DFT results

Crystal & Case & Functional & Remark & Result \\
\hline
Al2O3(1-102) (α phase, hydroxylated, terminal OH: 4.1 nm⁻², bridging OH: 4.1 nm⁻²) & surface O atom (bonded to H and Al, and to Hf of the adsorbate; 0.1 Å above the adsorbate-free surface's top heavy atom; one of 2 alike) beside the adsorbed product of the step O-H* + HfCl4 → O-HfCl3* + HCl, adsorbate coverage of 0.82 per nm² & r²SCAN ΔSCF on r²SCAN+rVV10 geometries & its lab check passed, but had no case like this; the product may have lower forms & O 1s core-electron binding energy (CEBE) from the adsorbate-free substrate's vacuum level on a scale anchored to one measured line 537.18 eV; E_B(O 1s) − E_B(substrate O 1s) 1.35 eV; initial-state part of BE(O 1s) − BE(substrate O 1s) 0.93 eV; final-state component of the O 1s CLS (referenced to the substrate line) 0.42 eV \\
a-Al2O3 between two W(110) contacts (6.2 extra O/nm²) & O atom (bonded to 1 Al at 1.74 Å and 3 W at 2.03 to 2.41 Å; 1.2 Å outside the electrode's outer plane) in a stack & PBEsol ΔSCF on r²SCAN geometries & atoms' shifts narrowly missed their lab check; one small model of the interface; the stack has a lower, rebuilt form; the oxide's binding energies are probably too high & BE(O 1s) from the Fermi level after calibration against a single measured line 531.64 eV \\
hydroxylated monoclinic HfO2(-111), with 2.3 terminal OH and 2.3 bridging OH per nm² & surface O atom (bonded to 3 Hf, and to Ru of the adsorbate; 1.6 Å below the adsorbate-free surface's top heavy atom) beside the adsorbed product of the step O-H* + Ru(EtCp)(dmpd) → O-Ru(EtCp)* + Hdmpd (dmpd = 2,4-dimethylpentadienyl), coverage 0.76 per nm² & r²SCAN ΔSCF on r²SCAN+rVV10 geometries & its lab check passed, but had no case like this; the product may have lower forms & O 1s core-electron binding energy (CEBE) from the adsorbate-free substrate's vacuum level on a scale anchored to one measured line 534.99 eV; E_B(O 1s) − E_B(substrate O 1s) -0.22 eV; initial-state part of BE(O 1s) − BE(substrate O 1s) -0.11 eV; final-state component of the O 1s CLS (referenced to the substrate line) -0.11 eV \\
OH-terminated α-cristobalite SiO2(101) bearing 4.9 single Si–OH groups per square nanometer & surface O atom (bonded to H and Si, and to Al of the adsorbate; 0.1 Å above the adsorbate-free surface's top heavy atom) beside intact adsorbed AlCl, adsorbate coverage of 0.61 per nm² & HSE06 ΔSCF on r²SCAN+rVV10 geometries & its lab check passed, but had no case like this; at best metastable, as a reacted form is lower & O 1s core-electron binding energy (CEBE) from the adsorbate-free substrate's vacuum level on a scale anchored to one measured line 539.30 eV; E_B(O 1s) − E_B(substrate O 1s) 1.35 eV \\
orthorhombic Hf0.5Zr0.5O2(100) on amorphous Al2O3 & mean line of the regular O atoms inside the orthorhombic Hf0.5Zr0.5O2 in a stack & HSE06 ΔSCF & one small model of the interface; the alloy is an ordered stand-in & core-level O 1s binding energy (from the valence band maximum of orthorhombic Hf0.5Zr0.5O2, calibrated to one measured line) 527.25 eV \\
(2×2)-O/Ru(0001) (0.25 ML, hcp hollow) & surface O atom (bonded to Ru, and to Ti of the adsorbate; 0.8 Å above the adsorbate-free surface's top heavy atom) beside intact adsorbed TiCl4, adsorbate coverage of 0.99 per nm² & PBEsol ΔSCF on r²SCAN+rVV10 geometries & its lab check passed, but had no case like this; partly dissociated, with a bond stretched by over 18%; at best metastable, as a reacted form is lower; a bond of the surface opens & O 1s core-electron binding energy (CEBE) from E_F on a scale anchored to one measured line 529.91 eV \\
hydroxylated β-Ga2O3(010) (5.8 terminal OH/nm², 5.8 bridging OH/nm²) & surface O atom (bonded to 2 Ga, and to Mo of the adsorbate; 1.9 Å below the adsorbate-free surface's top heavy atom) beside the adsorbed product of the step O-H* + MoO2Cl2 → O-MoO2Cl* + HCl, adsorbate coverage of 0.73 per nm² & PBEsol ΔSCF on r²SCAN+rVV10 geometries & its lab check passed, but had no case like this; the product may have lower forms & O 1s core-electron binding energy (CEBE) from the adsorbate-free substrate's vacuum level on a scale anchored to one measured line 536.32 eV; E_B(O 1s) − E_B(substrate O 1s) 0.55 eV \\
H/Si(100)-(2×1) (1 ML, one H per dimer atom) & O atom (in CO2; bonded to C, and to Si of the surface) of reacted CO2 (inserted into a surface Si-Si bond), adsorbate coverage of 0.85 per nm² & HSE06 ΔSCF on r²SCAN+rVV10 geometries & other products may be lower & O 1s core-electron binding energy (CEBE) from the adsorbate-free substrate's vacuum level on a scale anchored to one measured line 536.71 eV \\